Calculated properties

the aqueous cleavage of the Si-H bond of Si(OSiH3)(SiH3)(OH)-H (a cluster model of silicon with oxygen) by F⁻ (3 extra explicit H2O, [etchant] = 1 M, associative pathway) was studied in ωB97M-V/C-PCM//B3LYP-D4 (remark: this method missed its lab check), where its free energy of the pre-reaction complex with respect to the isolated reactants at 25 °C equals 21.6 kJ/mol, its activation free energy from the separated reactants to the first transition state (Si–F bond formation) at 25 °C equals 29.0 kJ/mol, its ΔG(separated reactants → intermediate adduct) at 25 °C equals 16.7 kJ/mol, its G(TS2) − G(separated reactants) for Si–H cleavage with 2 H transfers at 25 °C equals 59.2 kJ/mol and its Gibbs free energy change from the separated reactants to the product complex at 25 °C equals -73.6 kJ/mol.